{"formula": "B2 RuSc", "xc": "PBEsol", "density ρ [g/cm³]": 7.615, "avg. NN distance rNN [angstrom]": 2.745, "lattice parameter a [angstrom]": 3.170, "mean distance d_avg of the 8 nearest atoms from the Sc site [angstrom]": 2.745, "measured": "density 7.4 g/cm³ (B2), a = 3.203 Å (CsCl type)"}
{"formula": "B1 HfN", "case": "on the lattice of ScN", "xc": "PW91", "elastic stiffness coefficient c44 [GPa]": 119.2, "ν_VRH": 0.263, "polycrystalline longitudinal sound velocity [km s⁻¹]": 6.057, "transverse acoustic velocity vT in polycrystalline form [km s⁻¹]": 3.433, "elastic Debye temperature θD [K]": 503.5, "measured": "unstrained HfN (B1, Fm-3m): Debye temperature 421 K (calorimetric, computed per mole of metal atoms, not per mole of all atoms, low-temperature specific heat); unstrained HfN (cubic, Fm-3m): Poisson's ratio 0.25; unstrained HfN (rock salt, Fm-3m): C44 150 GPa"}